Calculated properties

Cl substituting for Al at the metastable form of the coincidence interface of RuAl(110) with O-terminated α-quartz SiO2(0001), one solute atom per 1.26 nm², matched at 10:6 surface cells, rotated by 0°, SiO2 strained by 1.1% and -1% | DFT (PBEsol) (remark: the same calculation in r2SCAN missed its lab check; an idealized interface, with no sites tried inside the SiO2; the partner has distorted; the clean interface may be only metastable; the interface was relaxed in a higher electronic state; the conductor would break within itself first; the fracture surfaces are metastable; the bare oxygen-rich face may have a lower form) | Rice-Wang embrittlement energy per solute atom, signed negative for embrittlers and positive for cohesion enhancers, solute ending up on the RuAl fracture surface: -1.53 eV
Mo substituting for W at the (112)[1-10] symmetric tilt grain boundary in C11b WSi2, one solute atom per 0.82 nm² | r2SCAN meta-GGA (remark: not checked against measurements) | Rice-Wang ΔW$_{sep}$ per solute, most favorable free-surface site on either side of the fracture (< 0 embrittling): -0.02 eV | Δ(2γ_int), solute at its most stable site on either fracture surface: 0.00 J/m2 | E(solute at its most stable site on either fracture surface) − E(solute substituted in bulk WSi$_{2}$): -0.04 eV
Ta segregated at the Σ9 (221)[1$\bar{1}$0] symmetric tilt grain boundary in fcc Cu, one solute atom per 0.77 nm² | r2SCAN meta-GGA (remark: only its sign was checked against measurements) | Rice-Wang ΔW$_{sep}$ per solute, no solute migration to a better surface site after cleavage (< 0 embrittling): 0.83 eV | ΔW$_{sep}$ per unit area, no solute redistribution after cleavage: 0.17 J/m2
H at the Mo(110)/α-quartz SiO$_{2}$(0001) coincidence interface with O-terminated SiO$_{2}$, one solute atom per 1.19 nm², matched at 17:6 surface cells, rotated by 4.7°, SiO2 strained by -0.9% and -4.3% | DFT (PBEsol) (remark: the same calculation in r2SCAN missed its lab check; an idealized interface, with no sites tried inside the SiO2; the partner has distorted; the conductor would break within itself first; the fracture surfaces are metastable; the bare oxygen-rich face may have a lower form) | change in Griffith work of interfacial separation per solute atom (Rice-Wang, negative if embrittling), solute on the molybdenum fracture surface: -0.44 eV
C11b MoSi$_{2}$ with P substituted on Si sites at the (114)[1$\bar{1}$0] symmetric tilt grain boundary, one solute atom per 0.81 nm² | DFT (PBEsol) (remark: not checked against measurements; the fracture surfaces are metastable) | Rice-Wang ΔW$_{sep}$ per solute, no solute migration to a better surface site after cleavage (< 0 embrittling): -0.29 eV
bcc Mo bicrystal with Ag at its Σ3 (110) twist boundary, one solute atom per 0.84 nm² | r2SCAN meta-GGA (remark: only its sign was checked against measurements) | Rice-Wang ΔW$_{sep}$ per solute, no solute migration to a better surface site after cleavage (< 0 embrittling): -1.31 eV | ΔW$_{sep}$ per unit area, no solute redistribution after cleavage: -0.25 J/m2
W at the Rh(111)/3C-SiC(111) coincidence interface with Si-terminated SiC, one solute atom per 0.75 nm², matched at 4:3 surface cells, rotated by 30°, SiC strained by 0.7% and 0.7% | DFT (PBEsol) (remark: the same calculation in r2SCAN missed its lab check; an idealized interface, with no sites tried inside the SiC; the conductor would break within itself first; includes a transfer of charge that parted faces wouldn't have) | Rice-Wang embrittlement energy per solute atom, signed negative for embrittlers and positive for cohesion enhancers, solute ending up on the SiC fracture surface: 3.63 eV
Al at the Mo(110)/TaN(0001) coincidence interface with Ta-terminated WC-type TaN, one solute atom per 1.05 nm², matched at 15:14 surface cells, rotated by 0.4°, TaN strained by 1.4% and -0.7% | r2SCAN meta-GGA (remark: this method missed its lab check; an idealized interface, with no sites tried inside the TaN; the host has moments that may be an artifact) | Rice-Wang embrittlement energy per solute atom, signed negative for embrittlers and positive for cohesion enhancers, solute ending up on the TaN fracture surface: 0.32 eV | change in work of separation per unit area, solute on the TaN fracture surface: 0.05 J/m2